First-principles data

compound & case & method & length of the shorter of the two newly formed Sn–Ge bonds in the product [Å] & length of the longer of the two newly formed Sn–Ge bonds in the product [Å] \\
\hline
H/Ge(001)-(2×1), H-covered everywhere but the reaction site & reaction SnCl2(g) → SnCl2* (addition to dangling bonds; the Sn atom bridges the two sites) at the two atoms of one dimer (bare Ge and bare Ge), cell cross-section 2.56 nm² parallel to the surface & r2SCAN+rVV10 & 2.65 & 2.65 \\